Computed values

With r2SCAN+SOC, we obtain for Cd on the Au site in Au3 Hf3 Ir2 [#189] (substitution level 1/9) (remark: doubtful) a density of electronic states g(E) within roughly 0.4 eV on either side of the Fermi level of 0.450 states/eV per atom.
Calculations on the (110) surface of Ca1 Ir2 Sn2 [#129] (4.4 Å slab) with HISS+SOC (remark: doubtful) yield a density of electronic states g(E) within roughly 0.2 eV on either side of the Fermi level of 0.325 states/eV per atom.